Simulation summary

With hybrid DFT (HSE06), we obtain for copper(I) hexafluoroantimonate (CuSbF6) (Fm-3m, no. 225) a calculated band gap Eg of 0.48 eV.

With DFT (r2SCAN), we obtain for Zr32O9N27 (R-3m, no. 166) a calculated band gap Eg of 0.00 eV.

With G0W0 with spin-orbit coupling, we obtain for MgHg2CdGe2Si2P8 (P1) a calculated band gap Eg of 2.00 eV.

With hybrid DFT (HSE06), we obtain for ordered PbZr0.75Ti0.25O3 (Pm, no. 6) a calculated band gap Eg of 3.93 eV.

With DFT (r2SCAN), we obtain for Ca3Be4P4F2 (I4/mmm, no. 139) a calculated band gap Eg of 1.26 eV.

With DFT-PBEsol, we obtain for Mg8Cu9Be4 (P1, no. 1) a calculated band gap Eg of 0.00 eV.

Calculations on Zn4SnP2S3 (I-4m2) with HSEsol yield a calculated band gap Eg of 2.16 eV.

With hybrid DFT (HSE06), we obtain for SrSi(BO3)2 (Ibam, no. 72) a calculated band gap Eg of 6.52 eV.

Calculations on neodymium aluminate (NdAlO3) (R-3c, no. 167) (start: r²SCAN) with GW (G0W0 from r2SCAN) (remark: 4f levels left out) yield a calculated band gap Eg of 6.65 eV.

With G0W0 with spin-orbit coupling, we obtain for Y3O3(OH)Se (C2, no. 5) a calculated band gap Eg of 3.83 eV.

Calculations on Nb3Si5As (C2) with r2SCAN+rVV10 yield a calculated band gap Eg of 0.00 eV.

Calculations on Ag2Al (P4/nmm, no. 129) with DFT (r2SCAN) yield a calculated band gap Eg of 0.00 eV.

Calculations on ordered Ga0.5Al0.5S (R3m, no. 160) with hybrid DFT (HSE06) yield a calculated band gap Eg of 2.11 eV.

Calculations on Hg18GeS20 (P-42m, no. 111) with r2SCAN+rVV10 yield a calculated band gap Eg of 0.08 eV.

With r2SCAN0, we obtain for PbSc7In7TiF48 (P1) a calculated band gap Eg of 4.61 eV.

With hybrid DFT (HSE06), we obtain for K2SiP2 (Ibam, no. 72) a calculated band gap Eg of 1.97 eV.